Computed values

Q: What does r²SCAN+rVV10 with HSE06 band edges give for La on W's site in 2H-WSe2 in P63/mmc (remark: not converged with the cell's size; less sure for a partly filled d or f shell; a charge may not be stable; this method missed its lab check)?
A: The transition level above valence band (-2/-3) is 1.31 eV and the transition level below conduction band (-2/-3) is 0.19 eV.

Q: What does HISS give for Ti on Si's site in diamond cubic Si in Fd-3m (net spin 0 μB at charge 0 and 1 μB at charge -1) (remark: this method missed its lab check)?
A: The transition level above valence band (0/-1) is 0.98 eV and the transition level below conduction band (0/-1) is 0.44 eV.
When Si (Fd-3m) is measured, the defect level above the valence band is 0.26 eV (for Ti, acceptor) and the defect level below the conduction band is 0.09 eV (single crystal, for Ti, acceptor, -/0, DLTS).

Q: What does r²SCAN give for a substitutional N impurity at the O site in θ-Al2O3 (most stable configuration of each charge state) (remark: its two charges lie on unlike sites or axes; not checked against measurements)?
A: The transition level above valence band (0/-1) is 1.90 eV, the pressure coefficient of the transition level's height above the valence band (0/-1) is 7 meV/GPa and the pressure coefficient of the transition level's depth below the conduction band (0/-1) is 38 meV/GPa.

Task: estimate the DD-RSH-CAM + a hydrogenic model with r²SCAN's band mass result for interstitial Na in 2H-MoSe2 in P63/mmc (remark: a lower state may be missing; this method missed its lab check).
Answer: transition level above valence band (+1/0) 1.33 eV and transition level below conduction band (+1/0) 0.05 eV

Task: estimate the HSE06 + a hydrogenic model with r²SCAN's band mass result for a substitutional N impurity at the C site in 4H-SiC (at the 2b Wyckoff position with 4 Si nearest neighbours, average distance 1.88 Å) (remark: the host's gap may be too narrow; this method missed its lab check).
Answer: transition level above valence band (+1/0) 3.09 eV and transition level below conduction band (+1/0) 0.05 eV
Experimentally, SiC (4H, P63mc) has a defect level below the conduction band of 53 meV (single crystal, for N, donor, hexagonal site, N_D 3.8e18 cm-3, Hall effect) and a defect level below the conduction band of 50 meV (for N, donor, hexagonal site h).

Task: estimate the dielectric-dependent range-separated hybrid r²SCAN result for an adatom of Li on free-standing monolayer 1T-SnS2 (remark: a shallow level, mostly set by the cell's size; depends on the cell's size; such values missed their lab check).
Answer: transition level above valence band (+1/0) 2.68 eV, transition level below conduction band (+1/0) 0.91 eV and transition level relative to the vacuum level (+1/0) -5.35 eV

Q: What does DD-r²SCAN give for a substitutional O impurity at the N site adjacent to a substitutional C impurity at the N site in beta-Si3N4 (most stable configuration of each charge state) (remark: the pair may not be bound; its two charges lie on unlike sites or axes; not checked against measurements)?
A: The transition level above valence band (+2/+1) is 0.93 eV, the pressure coefficient of the transition level's height above the valence band (+2/+1) is 13 meV/GPa and the pressure coefficient of the transition level's depth below the conduction band (+2/+1) is 1 meV/GPa.

Q: What does r²SCAN with HSE06 band edges give for Cr on Zr's site in ZrO2 in P42/nmc (remark: less sure for a partly filled d or f shell; a charge may not be stable; the host's gap may be too narrow; this method missed its lab check)?
A: The transition level above valence band (+2/+1) is 1.80 eV, the transition level below conduction band (+2/+1) is 3.91 eV, the transition level above valence band (+1/0) is 1.94 eV and the transition level below conduction band (+1/0) is 3.77 eV.

Task: estimate the HSE result for an interstitial F atom in InN (remark: an unsure finite-size correction; a lower state may be missing; may be too deep; a charge may not be stable; a less sure level; this method missed its lab check).
Answer: transition level above valence band (+1/0) 0.09 eV and transition level below conduction band (+1/0) 0.58 eV

Q: What does DD-r²SCAN give for a substitutional Ge impurity at the Hf site in ordered Hf0.5Zr0.5O2 in Pc (ordered alloy, lowest-energy configuration for each charge state) (remark: not checked against measurements)?
A: The transition level above valence band (0/-2) is 4.41 eV, the pressure coefficient of the transition level's height above the valence band (0/-2) is 35 meV/GPa and the pressure coefficient of the transition level's depth below the conduction band (0/-2) is -21 meV/GPa.

Task: estimate the HSE result for Hg on Ga's site in wurtzite GaN in P63mc (remark: a charge may not be stable; the host's gap may be too narrow; not checked against measurements).
Answer: transition level above valence band (+1/0) 0.19 eV, transition level below conduction band (+1/0) 3.02 eV, transition level above valence band (0/-1) 0.69 eV and transition level below conduction band (0/-1) 2.52 eV
Experiment gives GaN (wurtzite, P63mc) a defect level above the valence band of 0.41 eV (for Hg, acceptor, Ga site, first of two levels).

Task: estimate the HSE result for a substitutional Si impurity at the Hf site adjacent to a substitutional F impurity at the O site in monoclinic HfO2 (most stable configuration of each charge state) (remark: its two charges lie on unlike sites or axes; not checked against measurements).
Answer: transition level above valence band (0/-1) 4.73 eV, pressure coefficient of the transition level's height above the valence band (0/-1) 42 meV/GPa and pressure coefficient of the transition level's depth below the conduction band (0/-1) -42 meV/GPa